Simulation summary

Lu-doped wurtzite GaN with Lu on 33.3% of cation sites, zero stress, single Ga32Lu16N48 SQS, lowest-energy unconstrained switching path found, 48 f.u. reversed by DFT (LDA) (remark: not checked against measurements) -> switching barrier 71.8 meV per formula unit